DFT results

Formula & Symmetry & System & Functional & Longitudinal wave speed cL in a polycrystal [km/s] & Shear sound speed (polycrystalline) [km/s] & Debye temperature from elastic wave velocities [K] \\
\hline
CoPd7 & Fm-3m & on the lattice of CoFe7 & SevenNet-0 (machine-learned potential) & 5.256 & 2.048 & 305.4 \\